r²SCAN gives Mg5ZnTeS2Se3 (P1) an average volume per atom of 25.5 Å3/atom. r²SCAN gives ordered Sn$_{0.375}$Ge$_{0.25}$Si$_{0.375}$ (P3m1, No. 156) a lowest zone-center optical phonon frequency (negative if imaginary) of 36.50 cm^-1. GGA-PBEsol predicts that BeS2SeTeZn3 (Pmm2) has an average volume per atom of 20.5 Å3/atom. r²SCAN predicts that SrPd$_{4}$In (F$\bar{4}$3m, No. 216) has an average volume per atom of 18.8 Å3/atom.